First-principles data

We ran ωB97M-V without VV10//ωB97X-D3(BJ) on gaseous AsMe3 (name: trimethylarsine) (remark: not checked against measurements) and found that its orientationally averaged static electronic polarizability is 11.0 Å³.

When atomic hydrogen on Ru(10-10) (H coverage 1.4 atoms/nm², lowest-energy site) is calculated with BEEF-vdW on rescaled rev-vdW-DF2 geometries (remark: the same calculation in rev-vdW-DF2 missed its lab check on pure metals), the E_ads(H) vs. ½ H2(g) (exothermic if < 0) is -0.38 eV.

When the reaction Si-CH3 + H2 → Si-H + CH4 of one molecule with one Si-CH3 bond in methylated silica glass (SiCOH) with equal numbers of methyl groups and Si atoms (simulation cell Si22C22O33H66) (at one 1.85 Å bond picked for a low product, with the attacked Si bonded to 3 O and 1 C, and the leaving C to 3 H and 1 Si at angles of 110°, 110° and 113° to the bond, before the molecule comes) is calculated with r2SCAN+rVV10 (remark: the glass is a bond-switching model), the net atomic charge on the attacked Si (Bader) is 3.15 e and the q_Bader(leaving C) is -0.75 e.

We ran DFT (PBEsol) on the Σ17(334)[1-10] STGB in fcc Ir (remark: the same calculation in r2SCAN missed its lab check) and found that its grain boundary formation energy is 1.528 J m⁻².

When Hf(OiPr)4 adsorbed on bare Cu2O(111) (0.81 intact molecules per nm²) is calculated with rev-vdW-DF2//r2SCAN+rVV10 (remark: not checked against measurements; counts from the monomer, though the vapour can be largely dimers), the E_ads (negative for stable adsorption) is -3.29 eV.

We ran LAK ΔSCF on r2SCAN geometries on the O atom (of those within 4 Å) whose 1s level changes most at an O vacancy holding one H (charge -1; with two electrons trapped on metals) in non-crystalline In–Ga–Zn oxide with [In]:[Ga]:[Zn] = 1:1:4 (remark: not checked against measurements; a learned potential made the glass; most sites may ionize in a larger cell; some sites include a lasting rearrangement of the glass; most sites are probably less stable than at charge +1) and found that its O 1s XPS BE shift variability between sites (1 SD, n = 12) is 0.56 eV.

When the initial uptake of tetrakis(dimethylamido)hafnium after the inhibitor butanal (100 Pa; a full layer wherever it stays) on bare W(110) versus amorphous Si3N4 with 4.3 NH2 and 4.3 NH per nm² (10 Pa precursor partial pressure) is calculated with transition-state theory on rev-vdW-DF2//r2SCAN+rVV10 (no better than guessing on published processes) (remark: this method missed its lab check on sticking probabilities; first steps on ideal surfaces, not a film's selectivity; one patch of a glass that a learned potential made; the slab has a lower form; this approach missed its lab check on selectivity; uptake on W(110) may be too high), the log10(R_W(110)/R_Si3N4) for uptake at 150 °C is -16.2, the log10(R_W(110)/R_Si3N4) for uptake at 250 °C is -13.1 and the log10(R_W(110)/R_Si3N4) for uptake at 350 °C is -11.0.

When layered hexagonal (held flat) AlN with La on 4.17% of the cation sites (stress-free, one quasi-random Al46La2N48 cell) is calculated with DFT (r2SCAN) (remark: not checked against measurements), the total energy difference with respect to the wurtzite phase is 276.7 meV per formula unit.

When gaseous Ge(OiPr) (name: isopropoxogermanium) is calculated with ωB97M-V//ωB97X-D3(BJ) (remark: not checked against measurements), the adiabatic IE is 6.23 eV.

When the reaction H(surface) + HCl(g) → Cl(surface) + H2(g) on H-capped Si(100)-(2×1) dimer surface, one H per dimer atom, after Cl substitution of 3.4 H per square nanometre (1.18 nm² supercell) is calculated with RPBE//r2SCAN+rVV10 (remark: r2SCAN+rVV10 missed its lab check on metals), the average reaction energy from zero to this coverage is -0.62 eV and the coverage-averaged reaction energy, 1.7 nm⁻² → this coverage is -0.60 eV.

We ran r2SCAN+rVV10 on wurtzite AlN with 4.17% of the anions replaced by As (fully relaxed Al48N46As2 supercell, single-domain) (remark: not checked against measurements) and found that its elastic tensor component C11 is 383 GPa, its elastic tensor component C12 is 136 GPa, its elastic tensor component C13 is 99 GPa, its elastic tensor component C33 is 376 GPa and its elastic tensor component C44 is 114 GPa.

We ran r2SCAN + transition-state theory with a kT/h prefactor on vacant O site near the junction of Si4O5N2 with the (001) surface of Si (0.3 Å into the amorphous Si4O5N2 from interface 1, total charge 0, reaction: Si-Si + HF → Si-F + H-Si) (remark: one path at one site in one model; not checked against measurements) and found that its log10 of the ZPE-corrected reverse rate constant in s⁻¹ at 125 °C is -20.0 and its log10 of the ZPE-corrected reverse rate constant in s⁻¹ at 400 °C is -6.3.

We ran PBE0-D3(BJ)//ωB97X-D3(BJ) on the gas-phase dissociative electron attachment e⁻ + SnHMe3 → SnHMe2⁻ + CH3 (remark: not checked against measurements) and found that its thermochemical threshold at 0 K is 1.34 eV.

When gaseous BH2(NEt2) (name: (diethylamino)borane) is calculated with r2SCAN-D4//ωB97X-D3(BJ) (remark: not checked against measurements), the adiabatic IE is 8.62 eV.

When an O atom (of a hydroxyl; neighbours Ga at 1.92 Å (which has 4 O), Zn at 2.16 Å (5 O); H at 0.975 Å; 0.97 Å from the defect) at interstitial H (charge +1; as a hydroxyl; nearest metals Ga at 2.3 Å, Zn at 2.4 Å, Zn at 2.6 Å, In at 2.8 Å and In at 2.8 Å) in InGaZnO4 in the amorphous phase is calculated with LAK ΔSCF on r2SCAN geometries (remark: a learned potential made the glass; includes a lasting rearrangement of the glass; without the cell's charged background, about 0.2 eV higher per unit of positive charge), the O 1s core-level shift (CLS) from the mean O binding energy in the pristine film is 1.24 eV.

When the reaction Mo(NH2)(OH)* → Mo(NH)(OH)* + H* on Mo/N-terminated β-Mo2N(001) is calculated with optB88-vdW//rev-vdW-DF2 (remark: this method puts whole depositions too far uphill; the program warned about an electronic state), the ΔEr (each adsorbed species calculated separately) is -0.08 eV.